With PBEsol ΔSCF on r2SCAN geometries, we obtain for a Ga substitutional on Si paired with F at an interstitial site (Ga_Si–F_i) in 4H-carborundum in P63mc (4H polytype, charge 0, on the Si site with 4 C at 1.89 to 1.90 Å, atom: C with 1 F at 1.47 Å and 3 Si at 1.87 to 1.88 Å, 1.5 Å from the defect) (remark: such values missed their lab check) a C 1s binding energy shift with respect to the corresponding site in the pristine bulk of 1.90 eV and a C 1s core-level binding energy shift relative to the average over C sites in the perfect crystal of 1.87 eV.
With r2SCAN ΔSCF on r2SCAN+rVV10 geometries, we obtain for a C atom (bonded to 2 H, C and S) of intact adsorbed EtSH on bare (10-10) β-Si3N4 (areal coverage of 0.76 per square nanometer) (remark: not checked against measurements; less sure, as electrons probably drifted into a level that the hole pulls down) a CLS of C 1s relative to C bonded to 2 H, C and S in ethanethiol vapour of 0.62 eV and a final-state (screening) part of the C 1s shift (relative to C bonded to 2 H, C and S in gaseous EtSH) of -1.31 eV.
Calculations on a C atom (in C2H6Al; bonded to 3 H and Al; one of 2 alike) of the adsorbed product of the step O-H* + AlMe3 → O-AlMe2* + CH4 on hydroxylated (0001) surface of α-Al2O3 with a bridging OH density of 15.3 nm⁻² (areal coverage of 0.73 per square nanometer) with HSE06 ΔSCF on r2SCAN+rVV10 geometries (remark: not checked against measurements; the product may have lower forms) yield a ΔEB(C 1s) relative to gaseous Me3Al (reference C bound to 3 H and Al) of -1.99 eV.
With r2SCAN ΔSCF on r2SCAN+rVV10 geometries, we obtain for a C atom (in C5H15N2Si; bonded to 3 H and N; one of 4 alike) of the adsorbed product of the step O-H* + SiMe2(NMe2)2 → O-SiMe(NMe2)2* + CH4 on α-cristobalite SiO2(101) with 4.9 single silanols per nm² (coverage 0.61 per nm²) (remark: not checked against measurements; the product may have lower forms) a C 1s core-level binding energy minus that of C bonded to 3 H and one N in SiMe2(NMe2)2(g) of 0.07 eV.
With HSE06 ΔSCF on r2SCAN+rVV10 geometries, we obtain for a C atom (bonded to 3 H and C; one of 8 alike) of intact adsorbed Hf(OiPr)4 on (-111)-oriented monoclinic HfO2 after surface hydroxylation (2.3 × 10¹⁴ terminal and 2.3 × 10¹⁴ bridging OH groups/cm²) (areal coverage of 0.57 per square nanometer) (remark: not checked against measurements) a core-level C 1s binding-energy shift (relative to C bonded to 3 H and C in gaseous Hf(OiPr)4) of -0.66 eV.